DFT results

Within r2SCAN+rVV10, a freestanding Hf₀.₅Zr₀.₅O₂ membrane with (011) faces and 8 cation layers, derived from the monoclinic P21/c polymorph (1 HCl adsorbed on each side of the slab per 38 Å² cell, alternating Hf and Zr cation planes) (remark: not checked against measurements; sensitive to the arrangement of H; the k-mesh can miss a band edge) is found to have an ionisation energy on the higher-vacuum-level side of 8.04 eV, an ionization energy of the surface with the lower vacuum level of 7.95 eV, a χ (face with higher E_vac) of 3.66 eV, an electron affinity (E_vac − EC), lower-E_vac surface of 3.57 eV and a calculated band gap (counting any surface states) of 4.4 eV.